Calculated properties

We ran transition-state theory on r2SCAN+rVV10 on the etch step (*Ge)(*GeH)2GeH + HCl(g) → (*GeH)2GeHCl + *GeH (HCl breaking the Ge-Ge back bond) on (110)-oriented germanium in which every top surface atom carries one H atom (A_cell = 1.36 nm²) (remark: this method missed its lab check on barriers) and found that its common logarithm of the rate in s⁻¹ per empty site for crossing the barrier from the gas at 1 Torr and 25 °C is -27.6, its common logarithm of the rate in s⁻¹ per empty site for crossing the barrier from the gas at 1 Torr and 250 °C is -14.3, its common logarithm of the rate in s⁻¹ per empty site for crossing the barrier from the gas at 1 Torr and 600 °C is -7.1 and its log10(k/s⁻¹) for barrier crossing from the adsorbed state at 25 °C is -20.7.
When an O atom (bonded to 2 In and 2 Ga; 3.90 Å from the defect) at an O vacancy holding one H (charge +1; as H on metal; the missing O was bonded to 3 In; nearest metals In at 2.0 Å, In at 2.1 Å, In at 2.3 Å, Zn at 2.8 Å and Ga at 3.3 Å) in amorphous In-Ga-Zn oxide (In:Ga:Zn = 3:1:1) is calculated with LAK on r2SCAN geometries (remark: such values missed their lab check; a learned potential made the glass; includes a lasting rearrangement of the glass), the ¹⁷O quadrupole coupling C_Q (eQV_zz/h) is -3.38 MHz.
When Al substituting for Si at the (114)[1-10] symmetric tilt grain boundary in C11b MoSi2 (one solute atom per 0.81 nm²) is calculated with r2SCAN meta-GGA (remark: not checked against measurements; the host has moments that may be an artifact; the fracture surfaces are metastable), the Rice-Wang change in work of separation per solute atom, solute at its most stable site on either fracture surface (negative if embrittling) is -0.02 eV, the segregation-induced change in ideal work of fracture per unit area, solute at its most stable site on either fracture surface is 0.00 J m-2 and the FS segregation energy of the solute from a substitutional site in bulk MoSi2, minimum-energy site on either fracture surface (negative = bound) is -0.06 eV.
We ran r2SCAN meta-GGA on B trapped at a vacancy of Ta in Ta4N5 [I4/m] (B next to 3 N, including the vacancy's formation, B taken from α-rhombohedral B, removed Ta referred to the pure element) (remark: not checked against measurements) and found that its dissolution energy neglecting zero-point vibrations is 2.77 eV.